Simulation summary

indium gallium aluminum antimonide (InGa2AlSb4) (space group C2/m) by DFT-r2SCAN -> formation energy 0.06 eV/atom
V-Pd-Au compound VPd2Au (space group P4/mmm), uniaxial strain ∥ [100]: -1.5% by HISS+SOC -> volume 15.0 Å³/atom
PSeBr (space group R3m) by DFT (LDA) -> calculated band gap 0.71 eV
stannite Cu2ZnGeS4 (space group I-42m), -1.5% (001) biaxial strain, out-of-plane dimension fixed by DFT-PBEsol -> lowest optical phonon at the zone centre (negative if imaginary) 77.41 cm⁻¹
CrB-type ZrSi by WC -> density of states within about 0.2 eV of the Fermi level 0.288 states/eV per atom, mean Fermi velocity 4.850 10⁵ m/s
Heusler ScNi2In by DFT-PBEsol -> lowest optical phonon at the zone centre (negative if imaginary) 124.9 cm⁻¹
Zn2Pb2BiAsSb2 (space group P1) by PET-MAD-S 1.6 (machine-learned potential) -> formation energy -0.02 eV/atom
Ag2CdSnSTe3 (space group Cm) by DFT-HSE06 -> volume 31.5 Å³/atom
Hf-Fe-Co-Ga compound HfFeCoGa (space group F-43m) by PET-OMat-S (machine-learned potential) -> formation energy -0.39 eV/atom
Al2B3N5 (space group I-4m2), P = 4 GPa by DFT-r2SCAN -> volume 7.5 Å³/atom
Au-Mn-Cu compound Au4MnCu (space group P2/m) by BEEF-vdW -> density of states within about 0.4 eV of the Fermi level 0.391 states/eV per atom, spin polarisation near the Fermi level -25.20 %, largest spin moment on one atom 4.061 μB
Ba-Cu-In-Sn compound BaCuInSn2 (space group Imm2) by PET-MAD-S 1.6 (machine-learned potential) -> volume 26.5 Å³/atom